Computed values

Formula, Symmetry, Functional, Remark, Magnetization M [μB/atom], experimental value
BiAu3S3, P63, r2SCAN+D4, -, 0.00, -
Gd-Ni compound GdNi, P6_3/mmc, DFT (PBE), -, 3.65, GdNi (Cmcm): saturation moment per atom 3.7 μB (bulk magnetization)
Sr2Hg2Te3F2, I-4m2, DFT (r2SCAN), -, 0.00, -
lithium calcium silicide (LiCaSi), Immm, DFT (r2SCAN), -, 0.14, -
copper gallium chromium sulfide (CuGaCr4S8), F-43m, DFT (r2SCAN), -, 0.00, -
LaMnAsH, P4/nmm, DFT (r2SCAN), the magnetic order is undecided, 1.00, -
Na2Tl10O5I2, C2/m, r2SCAN+rVV10, -, 0.00, -
cesium lutetium manganese selenide (CsLuMnSe3), Cmcm, r2SCAN+rVV10, -, 0.00, -
magnesium beryllium telluride (Mg3Be2Te5), Cmc2_1, r2SCAN+rVV10, -, 0.00, -
ordered Sr0.5Ca0.5, Pm-3m, DFT (PBE), -, 0.00, -
manganese tin iodide (MnSnI4), C2/m, r2SCAN+rVV10, -, 0.00, -
tungsten nickel phosphide (WNiP), Pnma, DFT (r2SCAN), -, 0.00, -
Ge3VO8, Cmmm, DFT (r2SCAN), -, 0.00, -
yttrium tungsten oxide (Y2WO6), P-42_1m, DFT (PBE), -, 0.00, -
cobalt ruthenium phosphide (CoRuP), P-62m, DFT (r2SCAN), -, 0.51, -
Lu2GeO5, Cmc2_1, hybrid DFT (HSE06), -, 0.00, -
thulium palladium antimonide (TmPd2Sb), Fm-3m, DFT (PBE), 4f moments left out, 0.00, -
GaVMoF6, R3m, r2SCAN+U, -, 0.00, -
tin selenide (SnSe), Pmmn, DFT (r2SCAN), -, 0.00, -
NbTeICl2, P-1, r2SCAN+D4, -, 0.00, -
HeNiO2, R-3m, r2SCAN+rVV10, -, 0.00, -
LaPdAuSn2, P4/nmm, DFT (r2SCAN), -, 0.00, -
calcium lanthanum vanadium oxide (CaLaV2O6), R32, DFT (r2SCAN), the magnetic order is undecided, 0.00, -
SrCuF5, C2/c, hybrid DFT (HSE06), -, 0.00, -